DFT results

crystal  case  method  remark  ΔE_rxn (species adsorbed separately) [eV]
ligand dissociation step on Cu(111) (SiHOC(CF3)(CHC(CF3)(O))* → hfac* + SiH*)  hfac: hexafluoroacetylacetonate  RPBE//rev-vdW-DF2  not checked against measurements  -0.23